Computed values

Formula, Space group, Case, Theory, Mean NN distance [Å]
orthorhombic Li2CoCl4, Cmmm, "uniaxial ε_[100] = +1.6%, ε_⊥ = 0", PBEsol, 2.437